Simulation summary

compound	symmetry	method	result	experiment
YFeCo	Imma	r²SCAN	mass per unit volume 7.00 g/cm³; energy above the convex hull of competing phases 72 meV/atom; cohesive energy per atom 4.58 eV atom⁻¹; density of states at the Fermi level 0.51 per eV per atom	-
zinc telluride	P4/nmm	r2SCAN+rVV10	mass per unit volume 5.82 g/cm³; cohesive energy per atom 2.49 eV atom⁻¹	ZnTe (F-43m): cohesive energy 2.28 eV per atom (printed per chemical bond, four bonds per atom pair); ZnTe (cubic, F-43m): density 5.636 g/cm³ (single crystal, 298 K)
WGaSi	Pbcm	r²SCAN	mass per unit volume 9.88 g/cm³; energy above the convex hull of competing phases 67 meV/atom; cohesive energy per atom 5.29 eV atom⁻¹; density of states at the Fermi level 0.22 per eV per atom	-
CrTeI	R3m	r2SCAN+rVV10	mass per unit volume 5.73 g/cm³; energy above the convex hull of competing phases -3 meV/atom; cohesive energy per atom 3.11 eV atom⁻¹	-
BeAl2Ge2As4	I4_1/amd	r2SCAN+rVV10	mass per unit volume 4.33 g/cm³; energy above the convex hull of competing phases 106 meV/atom; cohesive energy per atom 3.80 eV atom⁻¹	-
Y3GeTaCl5	I-4m2	r2SCAN+rVV10	mass per unit volume 5.02 g/cm³; energy above the convex hull of competing phases 362 meV/atom; cohesive energy per atom 4.90 eV atom⁻¹; density of states at the Fermi level 0.24 per eV per atom	-
WNiRu	P2_1/m	r²SCAN	mass per unit volume 14.32 g/cm³; cohesive energy per atom 6.29 eV atom⁻¹; density of states at the Fermi level 0.701 per eV per atom	-
Li2BON	Pmmn	r²SCAN	mass per unit volume 2.09 g/cm³; energy above the convex hull of competing phases 170 meV/atom; cohesive energy per atom 4.97 eV atom⁻¹	-